DFT results

## Co<sub>5</sub>Ge<sub>2</sub>Ru<sub>3</sub>Si<sub>2</sub> in No. 25
DFT-PBE results
density of states within about 0.4 eV of the Fermi energy: 1.220 states/eV per atom
spin polarisation near the Fermi level: -8.69 %
largest local magnetic moment (spin contribution): 0.370 μB

## As<sub>2</sub>Cl<sub>2</sub>FeNb in No. 187, AFM stacking of FM (10-10) layers
DFT-PBE results
density of states within about 0.4 eV of the Fermi energy: 0.460 states/eV per atom
largest local magnetic moment (spin contribution): 1.648 μB

## HfMoTi in No. 62, at a pressure of 10 GPa
DFT-PBE results
density of states within about 0.4 eV of the Fermi energy: 0.994 states/eV per atom

## C<sub>7</sub>GeSi<sub>7</sub>Sn in No. 156, uniaxially strained by +0.5% along [0001]
DFT (LDA) results
density of states within about 0.4 eV of the Fermi energy: 0.143 states/eV per atom
E<sub>strain</sub>: 0.380 meV/atom
tension-positive uniaxial stress: 2.145 GPa

## HfN<sub>3</sub>TaTi in No. 164, P-3m1 site ordering, fraction of unlike pairs = 33%
DFT (LDA) results
density of states within about 0.4 eV of the Fermi energy: 0.376 states/eV per atom
G<sub>VRH</sub>: 179.4 GPa
modulus of elasticity (Hill average): 454.5 GPa
ω<sub>max</sub>(Γ) of the simulation cell: 584.3 1/cm
energy relative to the ordered P3m1 structure: 0.267 meV/atom
polycrystalline Poisson's ratio ν (Hill average): 0.267

## Nb3Te4 in P63/m
DFT-PBEsol results
density of states within about 0.4 eV of the Fermi energy: 0.422 states/eV per atom

## B<sub>4</sub>Co<sub>3</sub>Fe<sub>5</sub> in No. 8, under biaxial strain of -0.8% in the (010) plane
DFT (LDA) results
remark: doubtful
density of states within about 0.4 eV of the Fermi energy: 1.002 states/eV per atom

## Ni<sub>3</sub>PtSi<sub>4</sub> in No. 4, uniaxially strained by +3% along [001]
DFT-PBE results
density of states within about 0.4 eV of the Fermi energy: 0.293 states/eV per atom
tension-positive uniaxial stress: 3.177 GPa

## Mo2WN3 in Cmc21
DFT-PBE results
density of states within about 0.4 eV of the Fermi energy: 0.453 states/eV per atom

## YAsGa4Al2N8 in I-4m2, on the lattice of YScGa4Al2N8
DFT-PBE results
density of states within about 0.4 eV of the Fermi energy: 0.060 states/eV per atom

## W3ReS2Se6 in P3m1
r²SCAN+rVV10 results
density of states within about 0.4 eV of the Fermi energy: 0.235 states/eV per atom

## ordered Zr<sub>0.5</sub>Ti<sub>0.5</sub>Ge in No. 51, under biaxial strain of -2% in the (001) plane
SCAN results
density of states within about 0.4 eV of the Fermi energy: 0.421 states/eV per atom